Simulation summary

tetragonal Li5AgAs2 in I-42d by DFT (r2SCAN) -> me* 0.45 m₀